DFT results

With r2SCAN+rVV10, we obtain for the reaction O-H* + MoCl5 → O-MoCl4* + HCl on OH-terminated α-cristobalite SiO<sub>2</sub>(101) (single silanols, 4.9 OH/nm²) (1.63 nm² periodic slab model) (remark: not checked against measurements) an energy of the adsorbed products relative to the separated reactants of -1.00 eV, an overall reaction energy, separated reactants to separated products of -0.53 eV and an energy required to desorb the gaseous product of 0.48 eV.